Computed values

Within HISS, the H interstitial next to substitutional La on the Hf site (H_i–La_Hf) in m-hafnia (net spin 1 μB at charge +1 and 0 μB at charge 0, in a metastable form at charge 0) (remark: such values missed their lab check) is found to have a luminescence band width at 0 K for capture of an electron by the defect with charge +1 of 0.64 eV.